First-principles data

formula  space group  case  method  result
orthorhombic SrSn₂Se₃  Pmc2₁  -  HISS  calculated smallest valence-to-conduction band gap at the same k-point 0.858 eV
hexagonal Co₃Si  P6₃/mmc  Re_{Co} defect, 1 in 18  PBEsol  density of states within about 0.4 eV of the Fermi energy 1.272 states/eV per atom
tetragonal Cu₂AlBS₄(1 0 0) surface  I4̄  10.1 Å film  r2SCAN  surface energy 1.2 J/m2
HfTiV2Ge2  I4mm  Nb substituting for Ti, 1 in 5  PBEsol  density of states within about 0.4 eV of the Fermi energy 0.547 states/eV per atom